SevenNet-l3i5 (machine-learned potential) gives Pt3NiY4Sb4 in P-43m an atomic volume of 23.6 Å3/atom.

PET-MAD-S 1.6 (machine-learned potential) gives SnSi5GeC5 in Pm a bulk elastic modulus of 168 GPa.